| Crystal | Space group | System | Theory | Remark | Result |
|---|---|---|---|---|---|
| ZrHfCN | R3m, No. 160 | P replacing C, 1 in 7 | PBEsol | doubtful: it includes the strain energy of another functional's geometry | substitutional energy 1.1 eV |
| SnSi₄C₃Ge₂ | Cm, No. 8 | - | PBEsol | - | density of states within about 0.4 eV of the Fermi energy 0.175 states/eV per atom |